{"compound": "gaseous C(OH)", "system": "name: hydroxocarbon", "method": "ωB97X-D3(BJ)", "harmonic wave number ν̃ of vibration 1 of 3 in order of increasing energy [cm-1]": 1145, "harmonic wave number ν̃ of vibration 2 of 3 in order of increasing energy [cm-1]": 1423, "harmonic wave number ν̃ of vibration 3 of 3 in order of increasing energy [cm-1]": 3479}
{"compound": "the gas-phase dissociative ionization e⁻ + Mo(allyl) → Mo + allyl⁺ + 2 e⁻", "method": "PBE0-D3(BJ)//ωB97X-D3(BJ)", "remark": "not checked against measurements", "thermochemical threshold Eth(0 K) [eV]": 9.91}
{"compound": "aqueous-phase ligand substitution ([Cu(H2O)4]⁺ + C2H4N4 → [Cu(C2H4N4)(H2O)2]⁺ + 2 H2O)", "system": "ligand, in any protonation state: 3-amino-1,2,4-triazole", "method": "DLPNO-CCSD(T)/CBS//B3LYP-D4 plus ωB97M-V/SMD solvation with no outer waters", "remark": "the same calculation in ωB97M-V/SMD missed its lab check; the method's mean absolute error on like measurements is 9.5 log units", "log K for binding at 25 °C": 9.1}
{"compound": "a-InGaZnO (In:Ga:Zn = 5:1:6)", "system": "O atom (neighbours Zn at 1.91 Å (which has 3 O), Ga at 2.00 Å (5 O), In at 2.20 Å (7 O), In at 2.55 Å (5 O); 2.71 Å from the defect) at an O vacancy holding one H (charge -1; as H on metal; the missing O was bonded to 3 In; nearest metals In at 1.9 Å, In at 2.2 Å, In at 2.4 Å, In at 2.5 Å and Ga at 3.6 Å)", "method": "r2SCAN", "remark": "such values missed their lab check; a learned potential made the glass; it may ionize in a larger cell; metals trap two of the electrons, and in HSE06 such forms are almost never as stable as charge +1; includes a lasting rearrangement of the glass", "¹⁷O quadrupole coupling constant (C_Q) [MHz]": -2.00, "electric field gradient asymmetry parameter": 0.45}
{"compound": "a-Si3N4 (NH2 areal density = 4.3 nm⁻², NH areal density = 4.3 nm⁻²)", "system": "etch step (*N)2SiF2 + HF(g) + H2O(g) → (*N)SiF3 + *NH + H2O(g) (HF breaking the Si-N back bond, with H2O as the proton's relay; once the site has reacted with 1 HF), fourfold-coordinated Si, initially 1.59/1.61 Å from its F neighbors and 1.73/1.75 Å from its N neighbors, 1.73 Å bond dissociates, 1.16 nm² simulation cell", "method": "r²SCAN+rVV10", "remark": "its edge-sharing tetrahedra may be unusually reactive; one patch of a glass that a learned potential made; one site of one small amorphous model; the surface is metastable, as it has a lower form", "slab HOMO energy vs. vacuum after reaction, with any gas-phase product removed [eV]": -4.93, "slab LUMO energy vs. vacuum after reaction, with any gas-phase product removed [eV]": -0.90, "shift in the out-of-plane dipole per cell relative to the pre-step surface (positive toward vacuum, after reaction and loss of any volatile product) [e Å]": -0.01}
{"compound": "gas-phase reaction LaCl2 → LaCl + Cl", "method": "CCSD(T)//PBE0-D3(BJ)", "remark": "not checked against measurements; a ground state's spin is unsure", "BDE at 298 K [kJ/mol]": 483.5}
{"compound": "amorphous Ga-Zn-O with Ga:Zn = 5:1", "system": "Ga atom (bonded to 5 O; 3.87 Å from the defect) at interstitial H (charge +1; as a hydroxyl; nearest metals Zn at 2.4 Å, Ga at 2.6 Å, Ga at 2.6 Å, Zn at 2.8 Å and Zn at 2.8 Å)", "method": "r2SCAN", "remark": "such values missed their lab check; a learned potential made the glass", "⁷¹Ga C_Q [MHz]": 21.2, "electric field gradient asymmetry parameter": 0.84}
{"compound": "Mo-doped Ir Σ5 (310)[001] symmetric tilt grain boundary (fcc)", "system": "substitutional at an Ir site 2.3 Å from the GB plane, one solute per 0.94 nm²", "method": "r2SCAN", "remark": "this method missed its lab check", "E_seg vs. substitutional solute in bulk Ir (E_seg < 0: segregation favored) [eV]": -0.02}
{"compound": "Pd", "space_group": "Fm-3m", "system": "slip by 1/2[110] on (001)", "method": "RPBE on r²SCAN geometries", "remark": "not checked against measurements", "γus (normal relaxation only) [mJ/m²]": 625}
{"compound": "short-circuited RuAl(110)/HfO2(001)/RuAl(110) capacitor with a ferroelectric Pca2_1 film", "system": "8-cation-layer film, RuAl (CsCl structure) strained to the film lattice, abrupt monodomain model, polarization referenced to the cubic fluorite phase and pointing from the first layer to the last", "method": "r²SCAN+rVV10", "remark": "not checked against measurements", "DOS at the Fermi level in cation layer 7 [per eV per cation]": 0.0060, "DOS at the Fermi level in cation layer 8 [per eV per cation]": 0.13}
{"compound": "amorphous SiO2 surface bearing 4.1 OH per square nanometre", "system": "etch step (*O)3Si(OH) + HF(g) + H2O(g) → (*O)3SiF + H2O(g) + H2O(g) (HF replacing OH, with H2O as the proton's relay), four-coordinate silicon site, initial bond distances to oxygen 1.60, 1.63, 1.64 and 1.64 Å, 1.45 nm² cell", "method": "transition-state theory on HSE06-D3(BJ)//r²SCAN+rVV10", "remark": "r2SCAN+rVV10 missed its lab check on barriers; one patch of a glass that a learned potential made; one site of one small amorphous model; the products lie above the transition state; the surface is metastable, as it has a lower form", "lg(k/s⁻¹) at 25 °C, reactant already adsorbed": -3.3, "lg(k/s⁻¹) at 250 °C, reactant already adsorbed": 3.3, "lg(k/s⁻¹) at 600 °C, reactant already adsorbed": 6.9}
{"compound": "a-InGaZnO4 (cooling rate 270 K/ps)", "system": "Ga atom (with a share of the trapped electrons; neighbours O at 1.83, 1.86 and 1.89 Å; nearest metal In at 2.63 Å; 3.99 Å from the defect) at interstitial H (charge -1; as a hydroxyl; nearest metals Ga at 2.2 Å, Ga at 2.3 Å, Ga at 2.6 Å, Zn at 2.7 Å and Ga at 2.8 Å)", "method": "LAK on r²SCAN geometries", "remark": "such values missed their lab check; a learned potential made the glass; metals trap two of the electrons, and in HSE06 such forms are almost never as stable as charge +1; includes a lasting rearrangement of the glass; the sign means little, as η is near 1", "⁷¹Ga C_Q [MHz]": -10.0, "electric field gradient asymmetry parameter": 0.92}
{"compound": "the reaction CH3N(CH)CH3* → CH3N(C)CH3* + H* on Ru(0001)", "method": "harmonic transition-state theory on r²SCAN+rVV10//rev-vdW-DF2", "remark": "the same calculation in rev-vdW-DF2 missed its lab check on barriers", "lg(k_fwd/s⁻¹) at 200 °C": 13.0, "lg(k_fwd/s⁻¹) at 300 °C": 13.1, "lg(k_fwd/s⁻¹) at 400 °C": 13.1, "log10 of the site-normalized backward rate constant in s⁻¹ at unit coverages, 300 °C": 5.0}
{"compound": "Cu2O(100) with 5.6 bridging OH/nm² (model of native copper oxide)", "system": "ethanol adsorbed, supercell area 1.43 nm², p_gas = 10 Pa", "method": "transition-state theory on HSE06-D3(BJ)//r²SCAN+rVV10", "remark": "not checked against measurements", "log10 of the equilibrium site occupancy (fraction of sites) by the intact molecule at 250 °C, neglecting reactions": -5.9}
{"compound": "sapphire (alumina)", "system": "fluorine atom occupying an oxygen lattice site, charge 0, spin 1/2, about C2 symmetry, nucleus: Al with 5 O at 1.82 to 2.02 Å, with the most spin, mean of 2 alike", "method": "DD-PBE0 on HSE06 geometries", "remark": "this charge is never the stable one; the isotropic part lacks core polarization", "isotropic component of the aluminum-27 hyperfine interaction [MHz]": 596, "b(²⁷Al) = (A∥ − A_iso)/2 [MHz]": 23.7}
{"compound": "gas-phase reaction MoO2Br2 + Si(OOH)(OSiH3)3 → MoO(OOSi(OSiH3)3)(OH)Br2", "system": "second reactant: a molecular model of a hydroperoxide; surface modeled: silica", "method": "ωB97M-V//ωB97X-D3(BJ)", "remark": "another of the model's groups binds in the highest saddle, which may lie too low", "Eckart tunneling correction factor for the highest transition state at 100 °C": 3.3, "Eckart tunneling correction factor for the highest transition state at 200 °C": 2, "Eckart tunneling correction factor for the highest transition state at 300 °C": 1.6, "Eckart tunneling correction factor for the highest transition state at 400 °C": 1.4}
{"compound": "zinc blende gallium antimonide", "system": "boron at an interstitial site", "method": "r²SCAN+rVV10", "Bader charge on B for defect charge state q = -1 [e]": -0.64}
{"compound": "gaseous ZrMe", "system": "name: methylzirconium", "method": "ωB97M-V//ωB97X-D3(BJ)", "remark": "not checked against measurements; a ground state's spin is unsure", "ionisation energy (vertical) [eV]": 6.22, "adiabatic ionization energy (AIE) [eV]": 6.20, "E(neutral) − E(anion) with both at the neutral equilibrium geometry [eV]": 0.55, "adiabatic electron affinity (EA_a) [eV]": 0.62}
{"compound": "amorphous In-Ga-Zn oxide (In:Ga:Zn = 4:1:1)", "system": "O atom (of a hydroxyl; neighbours In at 2.13 Å (which has 5 O), In at 2.25 Å (6 O), In at 2.53 Å (6 O); H at 0.978 Å; 0.98 Å from the defect) at interstitial H (charge +1; as a hydroxyl; nearest metals In at 2.4 Å, In at 2.6 Å, In at 2.7 Å, Zn at 2.7 Å and In at 3.1 Å), 1 eV broadening, energy scale calibrated to ZnO's measured peak", "method": "LAK with a full core hole on r²SCAN geometries", "remark": "not checked against measurements; a learned potential made the glass", "peak absorption cross section at the oxygen K edge (1st peak out of 2) [Mb]": 1.25, "O K-edge XAS intensity at the top of peak 2 of 2 (as a cross section) [Mb]": 0.98}
{"compound": "bare NiAl(110) surface", "system": "C atom (bonded to 2 H, N and C; one of 2 alike) of intact adsorbed SiH3(NEt2), adsorbed at an areal density of 1.08/nm²", "method": "r²SCAN+rVV10", "C–H bond length [Å]": 1.09, "C–N bond length [Å]": 1.49, "C–C bond length [Å]": 1.52, "vertical position with respect to the top non-H surface atom prior to adsorption [Å]": 3.0}
{"compound": "polar orthorhombic Hf0.5Zr0.5O2 (space group 29) with cation-site Sr at 3.12% and compensating O vacancies on 1.56% of the O sublattice", "system": "zero pressure, single Zr16Hf15SrO63 SQS realization, uniform (no nucleation or domain walls) switching via Pbcm with through-plane O displacement past the cations", "method": "r2SCAN", "remark": "not checked against measurements", "switching barrier Eb [meV per formula unit]": 157.4, "end-point energy difference of the switching path (final minus initial) at fixed dopant arrangement [meV per formula unit]": 0.8, "ferroelectric polarization Ps along c, half of the total reversal 2P_s [μC/cm2]": 66.4}
{"compound": "Sn substituting for Ti in amorphous Ti42C17N41", "system": "average over sites", "method": "PBEsol on r²SCAN geometries", "remark": "not checked against measurements; a learned potential made the glass; some hops differ from the host atom's; some hops end in hardly any well; sites were chosen for an easy hop of the host's atom", "activation energy offset from titanium self-diffusion by vacancy hopping (migration energy difference minus vacancy binding energy) [eV]": -1.40}
{"compound": "product adduct in the gas-phase ligand-exchange reaction of MoCl5 with Zn(C2H5)2 to give Mo(C2H5)Cl4 and Zn(C2H5)Cl", "system": "S = 1/2", "method": "ωB97X-D3(BJ)", "interatomic distance R(Mo-Cl) for the bond cleaved during the reaction [Å]": 2.52, "MBO of the Mo–Cl bond that breaks in the reaction": 0.70, "interatomic distance R(Zn-C) for the bond cleaved during the reaction [Å]": 4.24, "MBO of the Zn–C bond that breaks in the reaction": 0.00, "Mo–C separation for the bond created by the reaction [Å]": 2.13, "Mayer bond order of the new Mo–C bond made by the reaction": 0.99}
{"compound": "aqueous-phase [CeF3(OH)]−", "system": "tetrahedral, doublet", "method": "B3LYP-D4/C-PCM with no outer waters", "distance from the most positive H to its bonded O atom [Å]": 0.968, "ZPVE [kJ/mol]": 36.1, "coordination number of cerium": 4}